{"formula": "NaSb7Te2", "sg": "R-3m", "xc": "r2SCAN+rVV10", "net magnetic moment μ [μB/atom]": 0.00}
{"formula": "trigonal ScTiN", "sg": "#156", "xc": "DFT-r2SCAN", "net magnetic moment μ [μB/atom]": 0.11}
{"formula": "Cu2PdGe", "sg": "Pmmn", "xc": "DFT-r2SCAN", "net magnetic moment μ [μB/atom]": 0.00}
{"formula": "cubic Tl2Pb2O3", "sg": "#199", "xc": "r2SCAN+rVV10", "net magnetic moment μ [μB/atom]": 0.00}